polar Pca2₁ phase of Hf0.5Zr0.5O2 with 6.25 cat.% Ti, (111) epitaxial film, -1% biaxial strain, alloy modeled by one Hf15Zr15Ti2O64 SQS / r²SCAN+rVV10 / density 8.172 g/cm3 / effective polar-mode frequency 310 cm^-1
amorphous phase of TiN, nonmagnetic calculation / r2SCAN (remark: not checked against measurements; a learned potential made the glass) / density 4.77 g/cm3 / density of states at the Fermi level 0.40 states/(eV atom)
amorphous Al3Lu, melt-quenched / PBEsol (remark: a learned potential made the glass) / density 5.51 g/cm3 / volume change from the Pm-3m crystal with as many atoms (uncertain by 0.5 points or more) 6.6 %
monoclinic Hf0.5Zr0.5O2, space group P21/c, doped with gadolinium (6.25% of cation sites) and containing 1.56% compensating oxygen vacancies, in-plane cell vectors of the polar phase's (111) plane scaled by +2% biaxial strain, own orientation of lowest energy, one special quasi-random Hf15Zr15Gd2O63 cell / r²SCAN+rVV10 / density 8.180 g/cm3 / effective polar-mode frequency 336 cm^-1